Compound, Symmetry, Functional, Volume [Å³/atom]
GeS2O6, "P21/c, no. 14", MACE-MPA-0 (machine-learned potential), 14.1
Ag2YInTe4, "I-4, no. 82", revPBE, 37.3